Q: What does PET-MAD-S 1.6 (machine-learned potential) give for Cs₂ZnF₄ [I4/mmm, no. 139]?
A: The VRH shear modulus G is 15.82 GPa, the Young's modulus (Voigt–Reuss–Hill average) is 41.42 GPa, the elastic constant C11 is 63.46 GPa, the elastic constant C12 is 27.06 GPa, the elastic constant C13 is 22.25 GPa and the elastic constant C33 is 56.63 GPa.